Crystal & Symmetry & System & Method & Remark & Result \\
\hline
cubic Cu & Fm$\bar{3}$m & cleavage along a (111) plane doped with Ti at Cu sites, 4.52 Ti per nm² or 1 per 4 primitive cells of the plane, neutral cell, cut between atomic planes 2.06 Å apart & PBEsol on rescaled r²SCAN geometries & not checked against measurements; may be of another magnetic state & ideal work of separation to form two relaxed surfaces 3.23 J/m2 \\
Al & Fm-3m & cleavage on the (210) plane, cut between atomic planes 0.89 Å apart & RPBE on rescaled r²SCAN geometries & not checked against measurements & work of cleavage into two relaxed (1×1) surfaces 1.898 J/m2; rigid decohesion energy (sum over both surfaces, no relaxation) 1.958 J/m2; critical stress σ$_c$ for rigid cleavage, estimated at the r²SCAN peak-stress opening 11.2 GPa \\